{"compound": "NaTl4Br5", "space_group": "Immm", "method": "r2SCAN+rVV10", "mean Bader atomic volume of sodium [Å3]": 10.3, "mean Bader atomic volume of thallium [Å3]": 32.4, "mean Bader atomic volume of bromine [Å3]": 39.6}
{"compound": "γ-CuMoO4", "space_group": "P-1", "method": "r2SCAN meta-GGA", "mean Bader atomic volume of copper [Å3]": 9.3, "mean Bader atomic volume of molybdenum [Å3]": 9.5, "mean Bader atomic volume of oxygen [Å3]": 14.2}
{"compound": "HfGeS", "space_group": "#129", "method": "r2SCAN meta-GGA", "mean Bader atomic volume of hafnium [Å3]": 13.0, "mean Bader atomic volume of germanium [Å3]": 18.1, "mean Bader atomic volume of sulfur [Å3]": 21.0}
{"compound": "SnSc₃", "space_group": "#59", "method": "r2SCAN meta-GGA", "mean Bader atomic volume of scandium [Å3]": 17.3, "mean Bader atomic volume of tin [Å3]": 39.1}
{"compound": "SrGa2Ge2O8", "space_group": "P21/c", "method": "r2SCAN meta-GGA", "mean Bader atomic volume of strontium [Å3]": 18.0, "mean Bader atomic volume of gallium [Å3]": 8.9, "mean Bader atomic volume of germanium [Å3]": 8.0, "mean Bader atomic volume of oxygen [Å3]": 17.2}
{"compound": "Tc₃Sc₃Pa", "space_group": "#160", "method": "r2SCAN meta-GGA", "mean Bader atomic volume of protactinium [Å3]": 23.2, "mean Bader atomic volume of scandium [Å3]": 11.7, "mean Bader atomic volume of technetium [Å3]": 25.4}
{"compound": "Al₂VTi₃", "space_group": "#65", "method": "r2SCAN meta-GGA", "mean Bader atomic volume of titanium [Å3]": 12.8, "mean Bader atomic volume of vanadium [Å3]": 16.8, "mean Bader atomic volume of aluminum [Å3]": 19.9}
{"compound": "GeS", "space_group": "#136", "method": "r2SCAN meta-GGA", "mean Bader atomic volume of germanium [Å3]": 17.5, "mean Bader atomic volume of sulfur [Å3]": 24.2}
{"compound": "V12MoSn3", "space_group": "Pmmm", "method": "r2SCAN meta-GGA", "mean Bader atomic volume of vanadium [Å3]": 12.6, "mean Bader atomic volume of molybdenum [Å3]": 20.3, "mean Bader atomic volume of tin [Å3]": 22.0}
{"compound": "Ni₁₅VSb₄", "space_group": "#123", "method": "r2SCAN meta-GGA", "mean Bader atomic volume of vanadium [Å3]": 9.2, "mean Bader atomic volume of nickel [Å3]": 11.4, "mean Bader atomic volume of antimony [Å3]": 16.3}
{"compound": "Sn₃Ga", "space_group": "#63", "method": "r2SCAN meta-GGA", "mean Bader atomic volume of gallium [Å3]": 20.6, "mean Bader atomic volume of tin [Å3]": 28.5}
{"compound": "ordered Na₀.₅Li₁.₅RuO₃", "space_group": "#12", "method": "r2SCAN meta-GGA", "mean Bader atomic volume of sodium [Å3]": 6.7, "mean Bader atomic volume of lithium [Å3]": 3.0, "mean Bader atomic volume of ruthenium [Å3]": 10.7, "mean Bader atomic volume of oxygen [Å3]": 12.7}
{"compound": "NbAl₃Ca₃Si₂O₁₄", "space_group": "#150", "method": "r2SCAN meta-GGA", "mean Bader atomic volume of calcium [Å3]": 12.3, "mean Bader atomic volume of aluminum [Å3]": 3.5, "mean Bader atomic volume of niobium [Å3]": 8.7, "mean Bader atomic volume of silicon [Å3]": 2.8, "mean Bader atomic volume of oxygen [Å3]": 15.1}
{"compound": "Ba3Zn2Ge2", "space_group": "C2/m", "method": "r2SCAN meta-GGA", "mean Bader atomic volume of barium [Å3]": 30.6, "mean Bader atomic volume of zinc [Å3]": 27.0, "mean Bader atomic volume of germanium [Å3]": 36.4}
{"compound": "Au₂FeSc₃", "space_group": "#123", "method": "r2SCAN meta-GGA", "mean Bader atomic volume of scandium [Å3]": 11.2, "mean Bader atomic volume of iron [Å3]": 22.5, "mean Bader atomic volume of gold [Å3]": 27.2}
{"compound": "Cu₂BaSb₂", "space_group": "#139", "method": "r2SCAN meta-GGA", "mean Bader atomic volume of barium [Å3]": 26.1, "mean Bader atomic volume of copper [Å3]": 16.6, "mean Bader atomic volume of antimony [Å3]": 29.7}
{"compound": "Sr2TmReO6", "space_group": "Fm-3m", "method": "r2SCAN meta-GGA", "mean Bader atomic volume of strontium [Å3]": 17.3, "mean Bader atomic volume of thulium [Å3]": 11.3, "mean Bader atomic volume of rhenium [Å3]": 9.9, "mean Bader atomic volume of oxygen [Å3]": 13.7}
{"compound": "NiAcSbH", "space_group": "#156", "method": "r2SCAN meta-GGA", "mean Bader atomic volume of actinium [Å3]": 24.7, "mean Bader atomic volume of nickel [Å3]": 16.2, "mean Bader atomic volume of antimony [Å3]": 31.5, "mean Bader atomic volume of hydrogen [Å3]": 6.9}
{"compound": "double perovskite ReBa₂LiO₆", "space_group": "#225", "method": "r2SCAN meta-GGA", "mean Bader atomic volume of lithium [Å3]": 3.2, "mean Bader atomic volume of barium [Å3]": 21.5, "mean Bader atomic volume of rhenium [Å3]": 8.4, "mean Bader atomic volume of oxygen [Å3]": 13.2}
{"compound": "Zn₆NbZr₂", "space_group": "#191", "method": "r2SCAN meta-GGA", "mean Bader atomic volume of zirconium [Å3]": 15.4, "mean Bader atomic volume of niobium [Å3]": 16.9, "mean Bader atomic volume of zinc [Å3]": 16.6}
{"compound": "Hf2Pt9Bi", "space_group": "P4/mmm", "method": "r2SCAN meta-GGA", "mean Bader atomic volume of hafnium [Å3]": 11.3, "mean Bader atomic volume of platinum [Å3]": 17.8, "mean Bader atomic volume of bismuth [Å3]": 17.3}
{"compound": "Mn₅PbBr₁₂", "space_group": "#12", "method": "r2SCAN+U+rVV10", "mean Bader atomic volume of lead [Å3]": 23.9, "mean Bader atomic volume of manganese [Å3]": 12.4, "mean Bader atomic volume of bromine [Å3]": 35.1}
{"compound": "BaTlKF₆", "space_group": "#163", "method": "r2SCAN meta-GGA", "mean Bader atomic volume of potassium [Å3]": 19.6, "mean Bader atomic volume of thallium [Å3]": 15.3, "mean Bader atomic volume of barium [Å3]": 27.1, "mean Bader atomic volume of fluorine [Å3]": 18.6}
{"compound": "SnGa₃Ag", "space_group": "#11", "method": "r2SCAN meta-GGA", "mean Bader atomic volume of silver [Å3]": 19.2, "mean Bader atomic volume of gallium [Å3]": 19.3, "mean Bader atomic volume of tin [Å3]": 25.6}